Compound & Symmetry & Case & Method & Remark & Conduction-band effective mass [m_e] \\
\hline
La2YAl3O9 & Cmmm, orthorhombic & (001) biaxial strain, ε = +2% & DFT (PBE) & - & 0.53 \\
Pb2LaNbO6 & Pmm2, orthorhombic & - & r2SCAN meta-GGA & - & 0.41 \\
ordered W0.25Mo0.75S1.25Se0.75 & Cm, monoclinic & (100) biaxial strain, ε = +1.6% & PBE+D3(BJ) & doubtful & 0.62 \\
RbYF4 & R-3m, rhombohedral & - & DFT (PBEsol) & - & 0.52 \\
BaGeCO & P3m1 & - & DFT-LDA & doubtful & 0.62 \\
Ba2ZrSnO6 & P4/mmm, tetragonal & - & DFT (PBEsol) & - & 0.39 \\
Mg3SSe2 & Imm2, orthorhombic & - & DFT (PBEsol) & - & 0.21 \\
ordered MoSe0.5Te1.5 & P3m1, trigonal & (0001) biaxial strain, ε = +0.75% & PBE+D3(BJ) & - & 0.48 \\
ordered LiTa0.5Nb0.5O3 & R-3, rhombohedral & - & LAK & - & 0.67 \\
Ba2BiTaO6 & Pmm2, orthorhombic & - & r2SCAN meta-GGA & - & 1.09 \\
Pb2SnTiO6 & R3m & - & r2SCAN meta-GGA & - & 1.00 \\
NaLiTaNbO6 & R3 & -0.5% uniaxial strain along [1-100] & RPBE & - & 1.35 \\
Al7Ga2P3As6 & Cm, monoclinic & -3% uniaxial deformation along [100] & DFT (PBEsol) & - & 0.34 \\
AlGaO3 & R-3, rhombohedral & (0001) biaxial strain, ε = -3% & DFT-LDA & - & 0.36 \\
InGa3Al2N6 & P3m1, trigonal & (11-20) biaxial strain, ε = -1% & DFT (PBEsol) & - & 0.21 \\
Pb3SO6 & Cmcm, orthorhombic & - & rev-vdW-DF2 & - & 0.83 \\
MgCdZnO3 & P3m1, trigonal & -1.5% uniaxial deformation along [1-100] & WC & - & 0.19 \\
Al2ScN3 & P3m1 & +3% uniaxial strain along [1-100] & vdW-DF2 & - & 0.79 \\
AsCuS2 & P3m1 & - & DFT (PBE) & doubtful & 0.15 \\
Cu2HgHfS4 & I-42m, tetragonal & - & DFT (PBEsol) & - & 0.49 \\
HfSiO4 & F-43m & - & r2SCAN meta-GGA & - & 0.64 \\
Li2Pt4BiAsO8 & P4mm, tetragonal & - & DFT (PBE) & - & 0.42 \\
Zr3Si3N8 & R3 & - & DFT (PBEsol) & - & 1.06 \\
Sn2S3Se & P3m1 & +0.5% biaxial strain in the (0001) plane & optB88-vdW & - & 0.35 \\